| formula | symmetry | system | method | remark | total magnetic moment per atom [μ_B/atom] |
|---|---|---|---|---|---|
| NaReF6 | Fm-3m | - | LDA | - | 0.25 |
| Ba3FeSb2O6 | P-3m1 | - | HSE06 | not the ground state | 0.30 |
| Tl2MnSiSe4 | I-42m | - | PBEsol+SOC | not the ground state | 0.62 |
| Ti3W2Zn | - | (110) film, about 9 Å thick, with V for the outermost Ti | BLYP | - | 0.07 |
| CoAu5 | - | (101) thin film, ~11 Å thick ({331} of the parent cubic lattice), outermost Au replaced by Zn | PBEsol | - | 0.29 |
| Na2UI6 | R-3 | freestanding sheet, thickness of 2 layers | TASK | - | 0.22 |
| PrCu9Cd2(100) surface | P4/mbm | 8.3 Å thin film | vdW-DF2 | - | 0.19 |
| beta-Co2As2O7 | - | - | HLE16 | - | 0.55 |
| Pt3Ga | - | (101) thin film, approx. thickness 9 Å, Co instead of the outermost Pt | PBEsol | - | 0.52 |
| M-type GdTaO4(010) surface | - | 11.0 Å thin film | r2SCAN | - | 1.17 |
| GdPtP | - | (11-20) thin film, roughly 10 angstroms thick | PBEsol | - | 2.34 |
| TaCrAlC(10-10) surface | P63mc | 5.1 Å thin film | r2SCAN+SOC | - | 0.61 |
| AuCrTe2(11-20) surface | R-3m | 5.9 Å thin film | r2SCAN+rVV10 | - | 0.75 |
| Cu2Ru3O8(100) surface | C2/m | 9.4 Å thin film | r2SCAN | - | 0.15 |
| Co3AgCu2 | P3m1 | (11-20) surface, 5.1 Å film | r2SCAN | - | 0.97 |
| MgZr3Co4 | C2/m | - | PBEsol | - | 0.24 |
| CsCuCoS2 | I-4m2 | - | r2SCAN | - | 0.60 |
| Cr2As | P4/nmm | - | LDA | doubtful | 0.21 |
| Co7Cu | Imm2 | (100) surface, 3.7 Å film | LDA | - | 1.58 |
| CoPt2Ni | - | (100) thin film, thickness ≈ 9 Å, indexed as {110} in the underlying tetragonal cell, Pd substituted for the outermost Pt | HISS | - | 1.02 |
| SbVO4 | P21/c | - | WC | not the ground state | 0.32 |
| FeCoNi2(10-10) surface | P-3m1 | 4.3 Å thin film | HSE06 | - | 1.68 |
| WCoGe(10-10) surface | P-62m | 20.7 Å thin film | r2SCAN+rVV10 | - | 0.52 |
| DyNiSb2 | P4/nmm | - | PBEsol+SOC | - | 1.16 |